Simulation summary

Compound  Case  Theory  Remark  Vacuum-level shift upon adsorption (vs. the adsorbate-free surface) [eV]
α-cristobalite SiO2(101) with 2.4 OSiMe3 and 2.4 OH per nm²  intact adsorbed SnCl4, coverage 0.61 per nm²  r²SCAN on r²SCAN+rVV10 geometries  one of several forms of this termination  0.52
pristine (0001) facet of β-phase Si3N4  intact adsorbed Pt(MeCp)Me3, coverage 0.67 per nm²  r²SCAN on r²SCAN+rVV10 geometries  the surface is metastable, as it has a lower form; partly dissociated, with a bond stretched by over 18%; at best metastable, as a reacted form is lower  -1.25
hydroxylated (001) surface of anatase TiO2 with 4.7 terminal OH groups per nm²  adsorbed product of the step O-H* + Ti(OMe)4 → O-Ti(OMe)3* + MeOH, coverage 0.78 per nm²  r²SCAN on r²SCAN+rVV10 geometries  the real surface's full reconstruction is left out; the product may have lower forms  -1.07
monoclinic HfO2(-111) fluorinated to 18.3 F atoms/nm²  intact adsorbed AsH3, coverage 0.76 per nm²  r²SCAN on r²SCAN+rVV10 geometries  the surface is metastable, as it has a lower form; a bond of the surface opens  -0.43
pristine hexagonal La2O3(0001)  reacted SF6 (split into F4S (on La) and 2 × F (on La)), coverage 0.83 per nm²  r²SCAN on r²SCAN+rVV10 geometries  other products may be lower  0.35
OH-terminated m-ZrO2(-111) (4.5 bridging OH nm⁻²)  intact adsorbed SiH2I2, coverage 0.75 per nm²  r²SCAN on r²SCAN+rVV10 geometries  at best metastable, as a reacted form is lower; a bond of the surface opens  1.29
(2×1)-reconstructed Ge(100) surface with one Ge–OH and one Ge–H per dimer, all Ge–OH on the same side of the row  reacted CO (turned into CHO2 (with OH from the slab, on Ge)), coverage 0.78 per nm²  r²SCAN on r²SCAN+rVV10 geometries  other products may be lower  0.01